We ran r²SCAN+rVV10 on Co(CO)3(NO) adsorbed on Ir(111), with a quarter layer of O in fcc hollows (2×2) (coverage 0.98 per nm², intact) (remark: partly dissociated, with a bond stretched by over 18%; at best metastable, as a reacted form is lower in r2SCAN+rVV10) and found that its largest change in C-O bond length on adsorption is 0.102 Å.